| formula | symmetry | system | functional | remark | result |
|---|---|---|---|---|---|
| rutile TiO2 | P42/mnm | Os on Ti's site, net spin 2 μB at charge +2 and 3 μB at charge +1 | DD-r2SCAN | depends on the cell's size; such barriers missed their lab check, and real ones can be far lower | classical barrier to electron trapping by the defect in charge state +2, from configuration-coordinate curves 0.54 eV; Marcus electron-capture barrier, q = +2 0.60 eV |
| HfZrO4 | Pc | Si on Hf's site, net spin 0 μB at charge 0 and 1 μB at charge -1, in a metastable form at charge 0 | HISS | one vibration describes it poorly; from an extrapolated curve; such barriers missed their lab check, and real ones can be far lower | classical barrier to electron trapping by the defect in charge state 0, from configuration-coordinate curves 0.32 eV; Marcus electron-capture barrier, q = 0 0.17 eV |
| β-Ga2O3 | C2/m | (Ca_Ga + V_Ga) complex, on Ga bonded to 4 O at 1.84 Å on average and Ga bonded to 6 O at 2.00 Å on average, magnetization 2 μB per cell at charge 0 and 1 μB per cell at charge -1 | DD-r2SCAN | the same atoms are lower as another defect; the host also self-traps holes; from an extrapolated curve; such barriers missed their lab check, and real ones can be far lower | classical thermal barrier for hole capture from the 1D configuration-coordinate model, starting charge state -1 0.34 eV |
| α-Al2O3 | R-3c | Li on Al's site, net spin 1 μB at charge +1 and 0 μB at charge 0 | r2SCAN | the spin is unsure; from an extrapolated curve; such barriers missed their lab check, and real ones can be far lower | classical thermal barrier for hole capture from the 1D configuration-coordinate model, starting charge state 0 0.12 eV; hole capture barrier from Marcus theory (initial charge state 0) 0.17 eV |
| HfO2 | Pca21 | N on O's site, on the O site with 3 Hf neighbours at a mean 2.10 Å, net spin 1 μB at charge +4 and 0 μB at charge +3 | r2SCAN | it has rearranged away from the named sites; one charge is never the lowest (negative U); such barriers missed their lab check, and real ones can be far lower | classical thermal barrier for hole capture from the 1D configuration-coordinate model, starting charge state +3 0.21 eV |
| zinc blende SiC | - | Co_Si defect, total spin moment of 1 μB in the 0 charge state and 2 μB in the -1 charge state, with a metastable structure in the -1 charge state | r2SCAN | the carrier changes its orbital on the way; from an extrapolated curve; such barriers missed their lab check, and real ones can be far lower | classical barrier to electron trapping by the defect in charge state 0, from configuration-coordinate curves 0.00 eV; classical thermal barrier for hole capture from the 1D configuration-coordinate model, starting charge state -1 1.03 eV |
| GaN | - | (B_Ga + Li_Ga) complex, total spin moment of 1 μB in the +1 charge state and 0 μB in the 0 charge state, with a metastable structure in the 0 charge state | DD-r2SCAN | the same atoms are lower as another defect; from an extrapolated curve; such barriers missed their lab check, and real ones can be far lower | classical thermal barrier for hole capture from the 1D configuration-coordinate model, starting charge state 0 0.08 eV |
| Si | - | (C_Si + S_Si) complex, total spin moment of 1 μB in the +1 charge state and 0 μB in the 0 charge state | HISS | from an extrapolated curve; such barriers missed their lab check, and real ones can be far lower | classical thermal barrier for hole capture from the 1D configuration-coordinate model, starting charge state 0 0.67 eV |
| monoclinic InGaZnO4 | P2/m | (Mg_Zn + F_i) complex, cation-ordered cell, M = 2 μB at charge +1, M = 1 μB at charge 0, metastable structure in charge state 0 | DD-r2SCAN | the same atoms are lower as another defect; the spin is unsure; from an extrapolated curve; such barriers missed their lab check, and real ones can be far lower | classical barrier to electron trapping by the defect in charge state +1, from configuration-coordinate curves 0.48 eV; Marcus electron-capture barrier, q = +1 0.55 eV; classical thermal barrier for hole capture from the 1D configuration-coordinate model, starting charge state 0 0.01 eV; hole capture barrier from Marcus theory (initial charge state 0) 0.01 eV |
| rutile SnO2 | P4_2/mnm | C_O defect, total magnetization 0 μB (charge +4) and 1 μB (charge +3), defect in a metastable atomic configuration at charges +4 and +3 | HSE06 | it has rearranged away from the named sites; one charge is never the lowest (negative U); the same atoms are lower as another defect; from an extrapolated curve; such barriers missed their lab check, and real ones can be far lower | classical barrier to electron trapping by the defect in charge state +4, from configuration-coordinate curves 0.02 eV; Marcus electron-capture barrier, q = +4 0.03 eV; hole capture barrier from Marcus theory (initial charge state +3) 0.06 eV |
| monoclinic ZrO2 | - | Au_Zr defect, total spin moment of 0 μB in the +1 charge state and 1 μB in the 0 charge state | HISS | one charge is never the lowest (negative U); the carrier changes its orbital on the way; one vibration describes it poorly; the host also self-traps holes; such barriers missed their lab check, and real ones can be far lower | classical thermal barrier for hole capture from the 1D configuration-coordinate model, starting charge state 0 0.35 eV |
| α-quartz SiO2 | - | (C_O + K_i) complex, total spin moment of 1 μB in the +2 charge state and 2 μB in the +1 charge state, with a metastable structure in the +1 charge state | r2SCAN | it has rearranged away from the named sites; a lower electronic state was found; one vibration describes it poorly; such barriers missed their lab check, and real ones can be far lower | classical thermal barrier for hole capture from the 1D configuration-coordinate model, starting charge state +1 0.44 eV |
| sinoite (Si2N2O) | - | Sb_Si defect, total spin moment of 1 μB in the -2 charge state and 0 μB in the -3 charge state, with a metastable structure in the -2 charge state | DD-r2SCAN | one charge is never the lowest (negative U); the same atoms are lower as another defect; such barriers missed their lab check, and real ones can be far lower | classical barrier to electron trapping by the defect in charge state -2, from configuration-coordinate curves 0.05 eV; Marcus electron-capture barrier, q = -2 0.04 eV |
| zinc-blende GaAs | F-43m | Cu on Ga's site, net spin 2 μB at charge 0 and 1 μB at charge -1 | r2SCAN | depends on the cell's size; from an extrapolated curve; such barriers missed their lab check, and real ones can be far lower | classical barrier to electron trapping by the defect in charge state 0, from configuration-coordinate curves 2.11 eV; classical thermal barrier for hole capture from the 1D configuration-coordinate model, starting charge state -1 0.10 eV |
| AlN | - | Fe_Al defect, total spin moment of 4 μB in the +1 charge state and 5 μB in the 0 charge state | r2SCAN | such barriers missed their lab check, and real ones can be far lower | classical thermal barrier for hole capture from the 1D configuration-coordinate model, starting charge state 0 0.02 eV; hole capture barrier from Marcus theory (initial charge state 0) 0.02 eV |
| HfSiO4 | I41/amd | Mn on Hf's site, net spin 4 μB at charge -1 and 5 μB at charge -2 | HSE06 | such barriers missed their lab check, and real ones can be far lower | classical barrier to electron trapping by the defect in charge state -1, from configuration-coordinate curves 1.45 eV; Marcus electron-capture barrier, q = -1 1.68 eV; classical thermal barrier for hole capture from the 1D configuration-coordinate model, starting charge state -2 1.06 eV; hole capture barrier from Marcus theory (initial charge state -2) 0.51 eV |
| rhombohedral LaAlO3 | - | Mn_Al defect, total spin moment of 4 μB in the 0 charge state and 5 μB in the -1 charge state | r2SCAN | such barriers missed their lab check, and real ones can be far lower | classical barrier to electron trapping by the defect in charge state 0, from configuration-coordinate curves 0.00 eV; Marcus electron-capture barrier, q = 0 0.00 eV; hole capture barrier from Marcus theory (initial charge state -1) 0.69 eV |